Calculations on Ti on Hf's site next to Y on Hf's site in monoclinic HfO2 [P21/c] (charge 0, spin 1/2, about C1 symmetry, nucleus: Ti with 6 O at 1.84 to 2.15 Å, part of the defect, 2.79 Å from the atom with the most spin) with DD-PBE0 on HSE06 geometries (remark: transition-metal guests' couplings missed their lab check; a lower, rearranged state exists) yield an isotropic part of the ⁴⁷Ti hyperfine tensor of 1.42 MHz and an axial component of the ⁴⁷Ti hyperfine tensor, (A∥ − a_iso)/2 of 0.08 MHz.

With hybrid DFT (HSE06), we obtain for Co incorporated on the Ti sublattice in anatase TiO2 (charge +1, spin 1, about Cs symmetry, nucleus: Ti with 6 O at 1.93 to 1.97 Å, 3.72 Å from the atom with the most spin) (remark: hardly checked against measurements for such a metal; a lower, rearranged state exists) an isotropic part of the ⁴⁷Ti hyperfine tensor of -0.90 MHz and an axial component of the ⁴⁷Ti hyperfine tensor, (A∥ − a_iso)/2 of -0.19 MHz.

Calculations on a pair made of the Mg vacancy and Ti incorporated on the Mg sublattice in MgO [Fm-3m] (charge -1, spin 1/2, about Cs symmetry, nucleus: Ti with 6 O at 1.95 to 2.17 Å, part of the defect and with the most spin) with DD-PBE0 on HSE06 geometries (remark: transition-metal guests' couplings missed their lab check; much of the isotropic part may be the PAW potential's error; the orbital term is left out, and may be large) yield an isotropic part of the ⁴⁷Ti hyperfine tensor of 45.6 MHz.